{"formula": "amorphous In-Ga-Zn-O (In:Ga:Zn = 1:4:1)", "case": "Ga atom (with a share of the trapped electrons; neighbours O at 1.93, 1.97, 2.05 and 2.09 Å; nearest metal Ga at 2.54 Å; 1.73 Å from the defect) at an O vacancy (charge 0; the missing O was bonded to 2 Ga; nearest metals Ga at 1.7 Å, Ga at 1.7 Å, Zn at 2.7 Å, Ga at 2.9 Å and Zn at 3.1 Å)", "xc": "HSE06 ΔSCF on r2SCAN geometries", "remark": "not checked against measurements; a learned potential made the glass", "Ga 2p core-level binding energy shift relative to the Ga average in the defect-free film [eV]": -0.45}
{"formula": "amorphous In-Ga-Zn-O (In:Ga:Zn = 3:1:1)", "case": "Ga atom (with a share of the trapped electrons; neighbours O at 1.86, 1.93 and 1.93 Å; nearest metal Ga at 2.45 Å; 2.62 Å from the defect) at interstitial H (charge -1; as a hydroxyl; nearest metals Zn at 2.5 Å, In at 2.6 Å, In at 2.6 Å, Ga at 2.6 Å and In at 2.9 Å)", "xc": "LAK ΔSCF on r2SCAN geometries", "remark": "not checked against measurements; a learned potential made the glass; metals trap two of the electrons, and in HSE06 such forms are almost never as stable as charge +1; includes a lasting rearrangement of the glass; without the cell's charged background, about 0.2 eV higher per unit of positive charge", "Ga 2p core-level binding energy shift relative to the Ga average in the defect-free film [eV]": -0.49}